Simulation summary

Within r²SCAN, an extra Y atom in amorphous La2O3 (charge +3, mean over cells' lowest sites) (remark: a learned potential made the glass) is found to have a Bader charge of Y of 2.20 e and a M<sub>tot</sub> of 0.0 μB.

the reaction Co(iPr-amd)2* → Co(CH3CH(CH3)NC(CH3)NC(CH3)CH3)(iPr-amd)* + H* on Co/Si-terminated CoSi(100) precovered with 5.1 Cl per nm² (1.56 nm² cell, iPr-amd: N,N'-diisopropylacetamidinate) was studied in rev-vdW-DF2 (remark: this method missed its lab check on clean surfaces' barriers; includes a transfer of charge that depends on the cell, and is probably overstated), where its transition-state energy relative to the adsorbed reactant equals 1.06 eV.

A Si atom (bonded to 3 H, and to O of the surface) of intact adsorbed SiH4 on hydroxylated (0001) surface of wurtzite ZnO with 5.6 bridging OH groups per nm² (coverage 0.92 × 10¹⁴ cm⁻²) was studied in HSE06 ΔSCF on r²SCAN+rVV10 geometries (remark: not checked against measurements; the slab has an unscreened polarization field; at best metastable, as a reacted form is lower; a bond of the surface opens), where its Si 2p3/2 binding energy shift relative to Si bonded to 4 H in gas-phase SiH<sub>4</sub> equals -2.75 eV.

Within HSE06 on r²SCAN geometries, an O atom (bonded to 4 Zn; 3.17 Å from the defect) at an O vacancy (charge 0; the missing O was bonded to 1 In and 3 Zn; nearest metals Zn at 1.7 Å, Zn at 1.9 Å, Zn at 2.0 Å, In at 2.6 Å and Zn at 3.1 Å) in indium zinc oxide (amorphous, 1 In per 5 Zn) (remark: such values missed their lab check; a learned potential made the glass; it may ionize in a larger cell; the sign means little, as η is near 1) is found to have a C_Q(¹⁷O) of -1.89 MHz.

A Zr atom (bonded to 4 Cl, and to 3 O of the surface) of intact adsorbed ZrCl4 on AlN(0001), with OH on three in four of the top Al atoms and H2O on the rest (coverage 1.00 per nm²) was studied in r²SCAN on r²SCAN+rVV10 geometries (remark: the slab has an unscreened polarization field; the surface is metastable, as it has a lower form; partly dissociated, with a bond stretched by over 18%; a bond of the surface opens), where its ground-state Bader charge of Zr equals 2.54 e, its final-state partial charge on Zr from Bader analysis, including the charge of the core hole equals 2.49 e and its core-hole-induced increase in the adsorbate's Bader electron count (overestimates CT) equals 0.35.

Within r²SCAN, InN (P63mc) (wurtzite structure, in shear on (0001) along [2-1-10], other stresses relaxed) is found to have a volumetric strain at a shear strain of 21% of -1.6 %, a volumetric strain at a shear strain of 24.5% of -2.3 %, a volumetric strain at a shear strain of 28% of -3.2 %, a volumetric strain at a shear strain of 29.8% of -3.7 % and a volumetric strain at a shear strain of 31.5% of -4.2 %.

Within HSE06, N_O defect near the interface between amorphous HfO<sub>2</sub> and the amorphous InGaZn<sub>4</sub>O<sub>7</sub> beneath it (a-HfO<sub>2</sub> side, 0.7 Å from interface 2, site with 3 Hf nearest neighbors) (remark: one site in one model; a metastable level; includes a wider rearrangement of the stack; not converged with the cell's size; this method missed its lab check) is found to have an E<sub>t</sub> − E<sub>v</sub> (+2/+1), a-InGaZn<sub>4</sub>O<sub>7</sub> of 2.03 eV, a conduction band minimum of amorphous InGaZn<sub>4</sub>O<sub>7</sub> minus the (+2/+1) charge transition level of 0.45 eV, an E<sub>t</sub> − E<sub>v</sub> (+2/+1), a-HfO<sub>2</sub> of 2.03 eV and a conduction band minimum of amorphous HfO<sub>2</sub> minus the (+2/+1) charge transition level of 3.53 eV.

An O atom (bonded to 2 Ga and 1 Zn; 2.93 Å from the defect) at an O vacancy holding one H (charge -1; as H on metal; the missing O was bonded to 2 Ga and 2 Zn; nearest metals Ga at 1.6 Å, Ga at 2.1 Å, Zn at 2.4 Å, Zn at 3.3 Å and Zn at 3.4 Å) in gallium zinc oxide (amorphous, 2 Ga per 1 Zn) was studied in LAK on r²SCAN geometries (remark: such values missed their lab check; a learned potential made the glass; metals trap two of the electrons; includes a lasting rearrangement of the glass), where its C_Q(¹⁷O) equals 5.22 MHz.

Within ωB97M-V with measured sublimation enthalpies and rev-vdW-DF2's formation energy of the solid, the reaction Ni(iPr-amd)2(g) + 2 SiH2I2(g) → NiSi2(s) + 2 CH3CH(CH3)NCHCH3(g) + 2 CH3CN(g) + C2H2(g) + 2 H2(g) + 4 HI(g) (iPr-amd: N,N'-diisopropylacetamidinate) (remark: this method missed its lab check) is found to have an enthalpy of reaction at 298 K of 5.58 eV.

An ordered monolayer of the alcohol C18H38O (R-OH → RO* + H*, R = octadecyl, H* on a surface anion) on bare tetragonal SrTiO3(001), TiO2-ended was studied in r²SCAN+rVV10 on rev-vdW-DF2 geometries (remark: this kind of calculation missed its lab check; at one density or more, protons moved, so the layer isn't quite the equation's product), where its most favorable packing density by energy per molecule (3.3 or 4.95) equals 3.30 molecules/nm².

Within PBE0-D3(BJ) on r²SCAN+rVV10 geometries, one triplet O2 molecule in a-Nb<sub>2</sub>O<sub>5</sub> (at one cell's bottleneck, in a ring of 5 Nb and 5 O atoms, centred 2.16 Å from the nearest atom of the undisturbed glass, closest contact O to O 2.47 Å) (remark: not checked against measurements; a learned potential made the glass; the search can miss sites where the gas takes an electron or reacts) is found to have an E<sub>a</sub> for permeation (highest transition state on the easiest route through the glass vs. the free gas) of 1.60 eV and an energy barrier for diffusion along the easiest path through the glass (highest point minus lowest-energy site) of 1.58 eV.

Within DD-RSH-CAM, tantalum replacing gallium in Al<sub>3</sub>GaP<sub>4</sub> (P-43m, cubic) (chemically ordered alloy) is found to have a 0–0 transition energy for hole capture starting from charge state 0 of 1.29 eV, a structural relaxation energy after a defect of charge 0 captures a hole of 0.15 eV, an average phonon energy for hole capture in charge state 0 of 47 meV, a Huang–Rhys factor S (lower bound, hole capture, q = 0) of 3.1, a classical activation energy for non-radiative capture of a hole by the defect with charge 0 of 2.23 eV and a PL band maximum ħω_max for radiative capture of a VBM hole in charge state 0 of 1.14 eV.

Within r²SCAN with half a core hole, an O atom (neighbours Zn at 1.90 Å (which has 5 O), In at 2.09 Å (5 O), In at 2.13 Å (6 O), In at 2.25 Å (6 O)) in amorphous In-Zn oxide (In:Zn = 2:1) (defect-free, quenched sample 6, 1 eV broadening, energy scale calibrated to ZnO's measured peak) (remark: such values missed their lab check; a learned potential made the glass) is found to have an onset energy of the oxygen K-edge NEXAFS spectrum at the 0.25 Mb level of 531.77 eV, a centre of gravity of the oxygen K-edge X-ray absorption spectrum over 528–548 eV of 538.78 eV, a location of the 1st of 2 maxima in the O K-edge absorption cross-section of 533.5 eV and an E<sub>peak</sub> (O K-edge XAS, 2nd of 2 peaks) of 539.6 eV.

Li substituting for Ta in amorphous Ir<sub>45</sub>Ta<sub>55</sub> (unweighted average over sites) was studied in RPBE on r²SCAN geometries (remark: not checked against measurements; a learned potential made the glass; only 2 sites gave a value), where its E<sub>sub</sub> with μ_Li and μ_Ta set to the bulk elements equals 0.81 eV.

Within r²SCAN-D4/SMD//B3LYP-D4, the H<sub>3</sub>O⁺-assisted cleavage of the Si–N bond of Si(NH<sub>2</sub>)(OH)<sub>2</sub>-NHSiH<sub>3</sub> (a Si3N4 model cluster) by HF in water (microsolvated by 3 additional H2O, c(preassociated etchant) = 1 mol/L, associative path) (remark: this method missed its lab check; probably overstates the barrier, as another protonated group would leave first; rough, as its top isn't a saddle; ωB97M-V's Si-N barriers are far below those from measured etch rates) is found to have a maximum Gibbs energy rise from the reactants or any minimum to a later transition state at 25 °C of 20.7 kJ mol⁻¹ and a log₁₀(k<sub>TST</sub>/s⁻¹) per bond (25 °C, [preassociated etchant] = 1 M) of 9.2.

A Cl atom (in Cl4Ta; bonded to Ta; accepting an H bond from O) of the adsorbed product of the step O-H* + TaCl5 → O-TaCl4* + HCl on surface-hydroxylated m-ZrO<sub>2</sub>(-111) (4.5 OH_br/nm²) (coverage 0.75 × 10¹⁴ cm⁻²) was studied in HSE06 ΔSCF on r²SCAN+rVV10 geometries (remark: not checked against measurements; the product may have lower forms), where its ΔBE Cl 2p3/2 vs. gaseous TaCl<sub>5</sub> reference averaged over 5 Cl atoms bonded to Ta equals -2.41 eV.

Gold replacing silicon in 4H-SiC (P6<sub>3</sub>mc, hexagonal) (4H polytype, charge +1, spin 1, on the hexagonal site of Si, about Cs symmetry, nucleus: Si with 4 C at 1.86 to 1.88 Å, 1.86 Å from the atom with the most spin, mean of 2 alike) was studied in HSE06 (remark: the ground state is unsure), where its integrated spin magnetization in the atom's Voronoi volume equals 0.009 electrons, its atomic s spin population ρ<sub>s</sub> (PAW sphere) equals -0.002 electrons, its l = 1 component of the spin population in the atom's PAW sphere equals -0.004 electrons and its d-projected spin magnetization within the atom's PAW sphere equals 0.007 electrons.

A substitutional tin atom complexed with nickel at an interstitial site in Si (charge +1, spin 1/2, about Cs symmetry, nucleus: Si with 4 Si at 2.34 to 2.37 Å, 4.46 Å from the atom with the most spin, mean of 2 alike) was studied in PBEsol on HSE06 geometries (remark: sensitive to the k-mesh), where its integrated spin magnetization in the atom's Voronoi volume equals 0.013 electrons.

Within HISS, interstitial H in amorphous In-Ge oxide (In:Ge = 5:1) (remark: a learned potential made the glass; leaves out levels buried in the valence band) is found to have a standard deviation across sites of the occupied Kohn–Sham hydrogen level, in the -1 charge state of 0.20 eV.

an excess oxygen atom in a-Ta<sub>39</sub>Al<sub>14</sub>N<sub>47</sub> (single configuration, highest saddle point along the easiest infinite (percolating) pathway, Ta/Ta/Al neighbours at 2.01/2.04/2.19 Å, no zero-point correction) was studied in r²SCAN (remark: not checked against measurements; an unconverged hop may be higher; for H in metallic glasses such barriers are mostly above the measured ones; a learned potential made the glass), where its permeation activation energy E<sub>P</sub> per atom relative to O<sub>2</sub> gas in its triplet state equals -2.36 eV.

Within ωB97M-V//r²SCAN+rVV10, the ligand transfer F* + B(OCH3)3 → OCH3* + BF(OCH3)2, which hands OCH3 to a top Si atom (originally bonded to 3 O and 1 F) on F-covered α-cristobalite SiO<sub>2</sub>(101), 4.9 F per nm² (cell area 1.63 nm²) (remark: not checked against measurements) is found to have a pre-reaction adsorption energy, negative for a bound state of -0.42 eV, an energy of the separated products relative to the separated reactants of 0.08 eV, a reaction energy before product desorption, relative to the separated reactants of -0.36 eV and a desorption energy (E<sub>des</sub>) of the gas-phase product of 0.44 eV.

Within r²SCAN with semicore states, an In atom (bonded to 5 O at 2.10 to 2.22 Å) (the lower in coupling of 2 such) in amorphous In-Zn oxide (In:Zn = 1:1) (defect-free, quenched sample 7) (remark: such values missed their lab check, which had only other elements; a learned potential made the glass; the sign means little, as η is near 1) is found to have a ¹¹⁵In quadrupolar coupling constant C_Q of 200 MHz.

wurtzite AlN co-doped with Ga (4.17% of cation sites) and Lu (4.17% of cation sites) (zero stress, single Al<sub>44</sub>Ga<sub>2</sub>Lu<sub>2</sub>N<sub>48</sub> SQS, homogeneous polarization switching via the nonpolar h-BN-like phase) was studied in LDA (remark: the same calculation in r2SCAN+rVV10 missed its lab check; real films switch at far lower fields), where its forward-switching intrinsic E<sub>c</sub>, from the steepest gradient of the energy–polarization path equals 27.5 MV/cm and its intrinsic coercive field for backward switching, from the steepest slope of the energy path equals 27.4 MV/cm.

Within r²SCAN, Mo3Al (Pm-3n) (Cr3Si-type structure, in tension along [100], other stresses relaxed) (remark: past the first instability in r2SCAN) is found to have a Cauchy stress at 20% tensile strain of 39.6 GPa, a Cauchy stress at 22.5% tensile strain of 40.4 GPa, a Cauchy stress at 25% tensile strain of 40.8 GPa, a Cauchy stress at 27.5% tensile strain of 41.0 GPa, a Cauchy stress at 30% tensile strain of 40.7 GPa and a Cauchy stress at 32.5% tensile strain of 40.2 GPa.